DFT results

## Ag2TaVO6 [Pmc21]
r2SCAN results
formation energy with respect to competing phases: 56 meV per atom